| Compound | Space group | Theory | Energy relative to the composition-weighted average of MnCo2Zn and MnCo2In in their Fm-3m forms [meV per atom] |
|---|---|---|---|
| InZnCo4Mn2 | P4/mmm | DFT (LDA) | 13.90 |